Q: What does PET-OMat-S+D3(BJ) (machine-learned potential) give for SnGeSiN4 (Pm, monoclinic) (remark: without LO-TO splitting)?
A: The highest-frequency Γ mode without LO–TO splitting is 941 cm⁻¹.